First-principles data

Q: What does ωB97M-V//r²SCAN+rVV10 give for the reaction Ga* + 3 F* + 3 Si(CH3)3(OCH3)(g) → Ga(OCH3)3(g) + 3 SiF(CH3)3(g) at the added Ga atom (originally bonded to 6 F) on GaF3(01-12) carrying one additional GaF3 formula unit (cell area 2.01 nm²) (remark: r2SCAN+rVV10 missed its lab check on which materials etch)?
A: The overall reaction energy per atom removed is 2.05 eV.

Task: estimate the HSE06-D3(BJ)//r²SCAN+rVV10 result for the reaction Zr* + 4 F* + 2 Hdmae(g) → Zr vacancy + ZrF2(dmae)2(g) + 2 HF(g) (dmae = 2-dimethylaminoethoxide) at a top Zr atom (originally bonded to 6 F; already out on the surface, 6.4 Å from its lattice site) on fluorinated monoclinic ZrO2(-111) surface at a F coverage of 18.0 nm⁻² (surface: rebuilt, cell area: 1.33 nm²) (remark: r2SCAN+rVV10 missed its lab check on which materials etch; the surface has many rebuilt forms, and lower ones may exist; the surface is metastable, as it has a lower form).
Answer: overall reaction energy per atom removed 2.25 eV

Task: estimate the ωB97M-V//r²SCAN+rVV10 result for the reaction Cu* + Cl* + 2 pyridine(g) → Cu vacancy + CuCl(py)2(g) (py = pyridine) at a top Cu atom (originally bonded to 3 Cl) on CuCl(110) surface (cell area 1.60 nm²) (remark: not checked against measurements; the whole slab distorted, so it may not be the real surface).
Answer: overall reaction energy per atom removed 0.60 eV

Task: estimate the rev-vdW-DF2//r²SCAN+rVV10 result for the reaction Al* + 3 F* + 3 iPrOH(g) → Al vacancy + Al(OiPr)3(g) + 3 HF(g) at a top Al atom (originally bonded to 6 F) on α-AlF3(01-12) at the hexacoordinated surface site (cell area 1.92 nm²) (remark: r2SCAN+rVV10 missed its lab check on which materials etch).
Answer: overall reaction energy per atom removed 6.24 eV

Q: What does ωB97M-V//r²SCAN+rVV10 give for the reaction Mn* + 2 Cl* + CH3SH(g) → Mn vacancy + MnCl(SCH3)(g) + HCl(g) at a top Mn atom (originally bonded to 5 Cl) on MnCl2(10-14) surface (cell area 1.58 nm²) (remark: r2SCAN+rVV10 missed its lab check on which materials etch)?
A: The overall reaction energy per atom removed is 3.86 eV.

Task: estimate the rev-vdW-DF2//r²SCAN+rVV10 result for the reaction Sn* + 4 F* + SiBr4(g) → Sn vacancy + SnF3Br(g) + SiFBr3(g) at a top Sn atom (originally bonded to 5 O and 1 F) on fluorinated (110) surface of rutile SnO2 bearing 9.3 F atoms per nm² (cell area 1.29 nm²) (remark: r2SCAN+rVV10 missed its lab check on which materials etch; sensitive to the slab's thickness).
Answer: overall reaction energy per atom removed 3.59 eV